Simulation summary

At the MACE-MPA-0 (machine-learned potential) level, BiS$_{2}$Sc (C2/c) (uniaxially strained by -2.4% along [010], zero transverse strain) shows a lowest optical phonon frequency at Γ (imaginary shown as negative) of 36.93 1/cm.
According to DSH, O$_{9}$PbSi$_{4}$ (C2) has a calculated band gap of 6.5 eV.
According to LDA (VWN), CaClPSr (P3m1) has a calculated band gap of 1.8 eV.
According to DFT (PBEsol), CuNiTe (F-43m) has a DOS within ~0.2 eV of E$_{F}$ of 0.501 states/eV per atom and a ⟨v$_{F}$⟩ of 6.149 10⁵ m/s.
At the r2SCAN+D3(BJ)-ATM level, stannite Ag2ZnSiSe4 (I-42m) (remark: doubtful) shows an average ε$_{∞}$ of 7.198 and a long-wavelength index of refraction (isotropic average) of 2.683.
According to PET-MAD-S 1.6 (machine-learned potential), C$_{4}$CaY (Cmmm) (+3% uniaxial strain parallel to [001]) has a lowest optical phonon frequency at Γ (imaginary shown as negative) of 98.72 1/cm.
According to DFT-LDA, CoTe$_{5}$ (P2/m) (under an applied pressure of 2 GPa) has a lowest optical phonon frequency at Γ (imaginary shown as negative) of -56.75 1/cm.
At the DFT (PBEsol) level, hexagonal close-packed ruthenium metal shows an elastic-constant Debye temperature T$_{D}$ of 575.2 K. Measurements on it find a Debye temperature of 580 K (A3).
According to PET-MAD-S 1.6 (machine-learned potential), ZrTiSi2O8 (C222) has a volume of 11 Å3/atom.
At the WC level, LiHg2AlSe4 (I-4) shows a calculated minimum direct energy gap of 0.926 eV.
According to r2SCAN meta-GGA, Sr2TiAlO6 (Fm-3m) has a ΔH$_{f}$ of -3.2 eV per atom.
According to HSE06 hybrid DFT, CsHSn (Ama2) has a calculated minimum direct energy gap of 1.131 eV.
At the optPBE-vdW level, CoIrSi$_{2}$Y (I-4m2) shows a ΔH$_{f}$ of -0.9 eV per atom.
At the HSE06 hybrid DFT level, In$_{4}$N$_{5}$Y (I-4m2) shows a calculated band gap of 1.0 eV.
According to PET-OMAD-S (machine-learned potential), Nb$_{2}$RuTaW$_{2}$ (Cmmm) has a G$_{VRH}$ of 67.51 GPa, a Young's modulus (Voigt–Reuss–Hill average) of 184.3 GPa, a ν$_{H}$ of 0.365, a polycrystalline longitudinal elastic wave velocity v$_{l}$ of 4.712 km/s, a v$_{t}$ (polycrystal) of 2.172 km/s and an elastic-constant Debye temperature T$_{D}$ of 288.1 K.
According to r2SCAN meta-GGA, NbPdAl (P63/mmc) has a ΔH$_{f}$ of -0.5 eV per atom.